Formula  Space group  Functional  Result
orthorhombic LiRu2O4  Pnma, #62  HSE06  magnitude of the largest Ru magnetic moment within atomic spheres 0.89 μ_B
monoclinic La8Mg2Ag  C2/m, #12  r2SCAN  shortest La–Mg bond length 3.30 Å; shortest La–Ag bond length 3.32 Å
monoclinic Y4CuO7  C2/m, #12  r2SCAN  Y 4d electron count per atom (filled states) 1.2; DOS-weighted average of E − E_VBM over occupied Y 4d states -3.30 eV; Cu 3d electron count per atom (filled states) 9.2; DOS-weighted average of E − E_VBM over occupied Cu 3d states -2.89 eV; O 2p electron count per atom (filled states) 5.0; DOS-weighted average of E − E_VBM over occupied O 2p states -2.77 eV
orthorhombic ScMgZn6  Amm2, #38  r2SCAN  imaginary part of the interband dielectric function at 0.5 eV 95; imaginary part of the interband dielectric function at 0.75 eV 67; imaginary part of the interband dielectric function at 1 eV 47; imaginary part of the interband dielectric function at 1.25 eV 44; imaginary part of the interband dielectric function at 1.5 eV 33; imaginary part of the interband dielectric function at 2 eV 28
monoclinic GaTe  C2/m, #12  r2SCAN+rVV10  B_0 19 GPa
monoclinic Tl2Cu(CO3)2  P2_1/c, #14  r2SCAN+U  average spin moment per Cu atom including induced moments 1 μ_B
hexagonal Ca6NiN5  P6_3/mcm, #193  r2SCAN shifted to the HSE06 gap  calculated energy difference ΔE (absorption onset minus band gap) 0.09 eV; direct optical absorption onset E_onset at 10 μm⁻¹ 1.72 eV; absorption coefficient at 589 nm from direct transitions 18 per μm; ideal solar cell efficiency η (thickness L = 0.5 μm, direct absorption) 29.0 %
monoclinic SrPb2O2Te  P2_1/m, #11  r2SCAN+SOC  r2SCAN band gap with spin-orbit coupling 1.42 eV